We ran DFT (r2SCAN) on Sb diffusion along the coincident-site Ru(0001)/TiN(111) heterointerface (Ti-terminated TiN) (matched at 16:13 surface cells, rotated by 13.9°, TiN strained by 0.3% and 0.3%) (remark: this method missed its lab check; an idealized interface) and found that its Em of the substitutional Sb–Ru vacancy pair along [2-1-10] is 2.44 eV and its Em of the substitutional Sb–Ru vacancy pair along [01-10] is 2.44 eV.